We ran RPBE//r²SCAN+rVV10 on the reaction C3H9Si* + H2O → C3H10OSi + H* at a full inhibitor layer of (dimethylamino)trimethylsilane (bound by SiMe3(NMe2) + H* → SiC3H9* + C2H7N; 2.5 per nm²) on native-oxide model for ruthenium consisting of a disordered RuO₂ layer on Ru(0001) with 3.8 OH per square nanometre (1.57 nm² cell) (remark: r2SCAN+rVV10 missed its lab check on layers' densities and losses; its electronic state is in doubt; one patch of a glass that a learned potential made) and found that its ΔE, separated reactants → adsorbed products is 0.04 eV, its reaction energy between isolated reactants and isolated products is -0.66 eV and its E_des of the gaseous product is -0.70 eV.